{"formula": "monoclinic hafnia", "sg": "P21/c, #14", "case": "V_O defect, on the O site with 3 Hf neighbours at a mean 2.08 Å, net spin 0 μB at charge +2 and 1 μB at charge +1", "xc": "HSE06 hybrid DFT", "remark": "such values missed their lab check", "PL FWHM (0 K, electron capture, initial charge +2) [eV]": 0.50}
{"formula": "4H-silicon carbide", "case": "Ni_i defect, net spin 2 μB at charge +2 and 1 μB at charge +1, in a metastable form at charge +1", "xc": "HSE06 hybrid DFT", "remark": "such values missed their lab check", "PL FWHM (0 K, electron capture, initial charge +2) [eV]": 0.33}
{"formula": "α-gallium nitride", "case": "Li_Ga defect, net spin 1 μB at charge -1 and 0 μB at charge -2", "xc": "DD-r2SCAN", "remark": "such values missed their lab check", "PL FWHM (0 K, electron capture, initial charge -1) [eV]": 0.48}
{"formula": "diamond cubic Si", "sg": "Fd-3m", "case": "interstitial B, net spin 1 μB at charge 0 and 0 μB at charge -1", "xc": "DD-r2SCAN", "remark": "one charge is never the lowest (negative U); such values missed their lab check", "photoluminescence linewidth at 0 K for recombination of a valence-band hole with the defect in charge state -1 [eV]": 0.16}
{"formula": "β-silicon nitride", "sg": "P63/m, #176", "case": "V_N defect, on the N site with 3 Si neighbours at a mean 1.73 Å, net spin 0 μB at charge +1 and 1 μB at charge 0", "xc": "HISS", "remark": "such values missed their lab check", "PL FWHM (0 K, electron capture, initial charge +1) [eV]": 0.60, "photoluminescence linewidth at 0 K for recombination of a valence-band hole with the defect in charge state 0 [eV]": 0.55}
{"formula": "alpha-quartz SiO2", "sg": "P3221", "case": "interstitial Ir, net spin 1 μB at charge 0 and 0 μB at charge -1", "xc": "HISS", "remark": "such values missed their lab check", "PL FWHM (0 K, electron capture, initial charge 0) [eV]": 0.52, "photoluminescence linewidth at 0 K for recombination of a valence-band hole with the defect in charge state -1 [eV]": 0.54}